[CCSD(T)//ωB97X-D3(BJ)] MoI4 + N2H4 → Mo(NH2NH)I3 + HI (gas-phase protonolysis) (remark: the same calculation in ωB97M-V missed its lab check on transition metals' reaction enthalpies): H(products) − H(reactants) at 298 K = 4.4 kJ/mol